First-principles data

monoclinic hafnium(IV) oxide, nearest-neighbor C_O–La_Hf pair, O site type: 4 × Hf at mean 2.20 Å, spin polarization 0 μB at q = -1 and 1 μB at q = -2, metastable minimum used for q = -1
functional: DD-r2SCAN
remark: a lower electronic state was found; such values missed their lab check
vertical emission energy for recombination of a conduction band electron with the defect in charge state -1: 2.70 eV
vertical electron photoionization energy of the defect in charge state -2: 4.46 eV

a Si vacancy near the interface of HfO2/SiO2 on Si(110), 6.5 Å into the Si from interface 1, the upper (110) face of Si against SiO2, at a site bonded to 4 Si
functional: HSE06
remark: one site in one model
total spin magnetic moment (q = +1): 1 μ_B
closest Si–Si distance across the vacancy at charge +1: 2.72 Å
largest atomic Hirshfeld spin population, on Si, charge state +1: 0.43 μ_B

O vacancy near the amorphous SiO₂/β-Ga₂O₃(-201) interface, 0.9 Å into β-Ga₂O₃ from interface 2, site bonded to 3 Ga
functional: r²SCAN
remark: one site in one model; a metastable level in HSE06; not converged with the cell's size; the same calculation in HSE06 missed its lab check
Fermi-level position of the +2/+1 charge-state crossover above the β-Ga₂O₃ VBM: 1.88 eV

γ-indium(II) selenide (space group R3m), point defect Feᵢ
functional: r2SCAN+rVV10 with HSE06 band edges
remark: a lower state may be missing; such peaks were too low in GaN
Eem (radiative e⁻ capture, initial charge +2): 0.66 eV